Calculated properties

crystal & system & functional & remark & NQCC C_Q for ¹⁷O [MHz] \\
\hline
amorphous phase of In-Ga-Zn-O with 1:1:4 cation stoichiometry & O atom (bonded to 1 In and 2 Ga; 3.58 Å from the defect) at interstitial H (charge -1; as H on metal; nearest metals Zn at 1.8 Å, Ga at 1.8 Å, Zn at 2.2 Å, Zn at 2.5 Å and Zn at 2.7 Å) & HSE06 on r2SCAN geometries & such values missed their lab check; a learned potential made the glass; usually not the lowest form at this charge & 5.22 \\